According to PBEsol, V5Sn in Cmmm (remark: without LO-TO splitting) has a top zone-centre optical mode of 336 cm⁻¹.
At the PBEsol level, CoRuHfSc in F-43m, #216 (remark: without LO-TO splitting) shows a top zone-centre optical mode of 254 cm⁻¹.